DFT results

crystal & symmetry & method & remark & result \\
\hline
Li2Ca2BrCl5 & P1 & DFT-PBEsol & doubtful & hole effective mass (harmonic mean over directions) 1.785 m₀ \\
Ag$_{2}$SiS$_{3}$ & Cmc2$_{1}$ & DFT-HSE06 & - & hole effective mass (harmonic mean over directions) 0.835 m₀ \\
RbKCsTiOF$_{5}$ & Imm2 & DFT-r2SCAN & doubtful & hole effective mass (harmonic mean over directions) 4.330 m₀ \\
Sr2Bi2S5 & C2/m & r2SCAN+D3(BJ)-ATM & doubtful & hole effective mass (harmonic mean over directions) 0.349 m₀ \\
BaVF$_{6}$ & R$\bar{3}$m & r2SCAN+rVV10 & doubtful & hole effective mass (harmonic mean over directions) 7.990 m₀ \\
BiGaTe$_{3}$ & Cmc2$_{1}$ & r2SCAN+rVV10 & - & hole effective mass (harmonic mean over directions) 0.643 m₀ \\
Fr$_{3}$OBr & P6$_{3}$/mmc & DFT-r2SCAN & doubtful & hole effective mass (harmonic mean over directions) 1.968 m₀ \\
Mg$_{2}$Si$_{2}$PSbAs$_{2}$ & C2 & DFT-HSE06 & - & hole effective mass (harmonic mean over directions) 0.267 m₀; ΔH$_{mix}$ relative to Mg$_{2}$Si$_{2}$PAs$_{3}$ (C2) and Mg$_{2}$Si$_{2}$PSb$_{3}$ (C2) 8.677 meV per atom \\
AlGeO$_{3}$ & P$\bar{3}$1m & LAK & - & hole effective mass (harmonic mean over directions) 0.723 m₀ \\
Cs$_{2}$AgAs & Cmcm & r2SCAN+D4 & - & hole effective mass (harmonic mean over directions) 1.214 m₀ \\
NaRa$_{2}$O$_{6}$Br & Fm$\bar{3}$m & WC & doubtful & hole effective mass (harmonic mean over directions) 2.699 m₀ \\
SrGeSe$_{2}$ & Cm & r2SCAN-L & - & hole effective mass (harmonic mean over directions) 0.354 m₀ \\
BaSrCa2S4 & Cmmm & DFT-r2SCAN & - & hole effective mass (harmonic mean over directions) 0.562 m₀; ω$_{max}$(Γ) of the simulation cell 278.7 cm⁻¹; ΔH$_{mix}$ relative to BaSr$_{3}$S$_{4}$ (Cmmm) and BaCa$_{3}$S$_{4}$ (Cmmm) 34.82 meV per atom \\
ordered InP$_{0.5}$Sb$_{0.5}$ & P3m1 & HISS & doubtful: the gap is so narrow that the bands may be inverted & hole effective mass (harmonic mean over directions) 0.140 m₀ \\
InAl5GaP4Sb3 & Cm & DFT-r2SCAN & - & hole effective mass (harmonic mean over directions) 0.336 m₀; ω$_{max}$(Γ) of the simulation cell 426.2 cm⁻¹; ΔH$_{mix}$ relative to InGa$_{6}$P$_{4}$Sb$_{3}$ (Cm) and InAl$_{6}$P$_{4}$Sb$_{3}$ (Cm) 6.936 meV per atom \\
Zn$_{3}$AsI$_{3}$ & Pm & DFT-PBEsol & - & hole effective mass (harmonic mean over directions) 0.286 m₀; G$_{Hill}$ 14.00 GPa; Young's modulus (Voigt–Reuss–Hill average) 35.54 GPa; Poisson's ratio (Voigt–Reuss–Hill average) 0.269; longitudinal sound velocity v$_{l}$ (polycrystalline) 2.942 km/s \\
BaHfAs$_{2}$O$_{8}$ & P$\bar{3}$ & DFT-PBEsol & doubtful & hole effective mass (harmonic mean over directions) 2.077 m₀ \\
AgAuCdSiS$_{4}$ & I$\bar{4}$ & DFT-r2SCAN & - & hole effective mass (harmonic mean over directions) 0.859 m₀ \\
CaBiO2I & Cmcm & DFT-PBEsol & doubtful: two programs disagree under PBEsol & hole effective mass (harmonic mean over directions) 0.834 m₀ \\
Mg$_{3}$BeSeTe$_{3}$ & Pmm2 & mBJ & doubtful & hole effective mass (harmonic mean over directions) 0.612 m₀ \\
tetragonal K4Li4SeSTe2 & I4mm & SCAN & doubtful & hole effective mass (harmonic mean over directions) 0.812 m₀ \\
Ca$_{2}$AgAlS$_{4}$ & I$\bar{4}$2m & v2-sregTM & - & hole effective mass (harmonic mean over directions) 1.853 m₀ \\
AuAlSe2 & P42/m & DFT (LDA) & - & hole effective mass (harmonic mean over directions) 0.524 m₀; G$_{Hill}$ 7.94 GPa; Young's modulus (Voigt–Reuss–Hill average) 21.15 GPa; second-order elastic constant C$_{11}$ 25.92 GPa; second-order elastic constant C$_{12}$ 19.40 GPa \\
HgGa$_{2}$Se$_{2}$ & R$\bar{3}$m & DFT-r2SCAN & - & hole effective mass (harmonic mean over directions) 0.397 m₀; G$_{Hill}$ 11.13 GPa; Young's modulus (Voigt–Reuss–Hill average) 28.19 GPa; Poisson's ratio (Voigt–Reuss–Hill average) 0.266 \\